Computed values

compound, space group, case, functional, remark, A_iso(¹⁷⁷Hf) [MHz], ¹⁷⁷Hf dipolar HFC A_dip (A∥ = A_iso + 2A_dip) [MHz]
monoclinic hafnia, #14, "fluorine in an interstitial position adjacent to niobium incorporated on the hafnium sublattice (F_i–Nb_Hf), charge -2, spin 1, about C1 symmetry, nucleus: Hf with 7 O at 2.07 to 2.23 Å, 3.47 Å from the atom with the most spin", r2SCAN on HSE06 geometries, hardly checked against measurements for such a metal; the isotropic part lacks core polarization, 6.01, 0.21
ordered Hf0.5Zr0.5O2, #7, "yttrium incorporated on the zirconium sublattice adjacent to nitrogen incorporated on the oxygen sublattice (YZr–NO), polar orthorhombic phase, Hf and Zr in alternate (001) planes, charge +1, spin 1/2, on the O site with 2 Hf and 1 Zr at a mean 2.11 Å, about C1 symmetry, nucleus: Hf with 6 O at 2.01 to 2.20 Å and 1 N at 2.16 Å, 2.16 Å from the atom with the most spin", PBEsol on HSE06 geometries, the isotropic part lacks core polarization, -10.7, 0.59
zircon-type hafnium orthosilicate, -, "aluminum incorporated on the silicon sublattice adjacent to aluminum incorporated on the silicon sublattice (AlSi–AlSi), charge -1, spin 1/2, about Cs symmetry, nucleus: Hf with 8 O at 2.09 to 2.33 Å, 2.33 Å from the atom with the most spin", PBEsol on HSE06 geometries, this charge is never the stable one; the isotropic part lacks core polarization, -7.56, -0.34